ScPt3Ga6 (P63/mcm) | r2SCAN | cell volume per atom 16.3 Å³/atom
GeSb2Te (No. 160) | r²SCAN+rVV10 | cell volume per atom 29.8 Å³/atom
GdFe3O6 (P21/c) | r2SCAN | cell volume per atom 11.1 Å³/atom
ordered Ba0.5Ca0.5SnTeO6 (No. 4) | r2SCAN | cell volume per atom 13.2 Å³/atom
TiSeO4 (No. 33) | r²SCAN+rVV10 | cell volume per atom 12.2 Å³/atom
NaNi4O5 (No. 12) | r2SCAN | cell volume per atom 9.2 Å³/atom
K2Ti5O11 (No. 12) | r²SCAN+U | cell volume per atom 13.8 Å³/atom
PtAuAl4 (P4/mmm) | r2SCAN | cell volume per atom 17.6 Å³/atom
MnRuAl3 (No. 156) | r2SCAN | cell volume per atom 16.1 Å³/atom
Li14Mg4Cd2ZnSi7Te28 (Cm) | r2SCAN | cell volume per atom 30.5 Å³/atom
Cs16NaLi7Ta8O32 (P1) | r²SCANh | cell volume per atom 19.7 Å³/atom
LiCu2Sn (No. 59) | r2SCAN | cell volume per atom 14.5 Å³/atom